First-principles data

compound; space group; case; functional; remark; surface energy σ [J m-2]
beta-silver aluminate; -; (100) surface, 10.7-Å-thick slab; r²SCAN; -; 1.28
orthorhombic CuPtFe; Imm2; (100) surface, 4.0-Å-thick slab; PET-OMat-S (machine-learned potential); -; 1.97
Ti2NbB4; Immm; (100) surface, 7.6 Å film; r²SCAN; -; 3.48
monoclinic Sn₃In₈; C2/m; (100) surface, 10.2-Å-thick slab; vdW-DF; doubtful: it includes the strain energy of another functional's geometry; 0.28